Crystal & Symmetry & Method & Lattice constant a [Å] & Unit cell dimension c [Å] & ρ_calc [g/cm3] & Average nearest-neighbor distance [Å] \\
\hline
La2PdPtGa4Al8 & I4/mmm, no. 139 & r²SCAN & 6.064 & 16.42 & 5.908 & 2.611 \\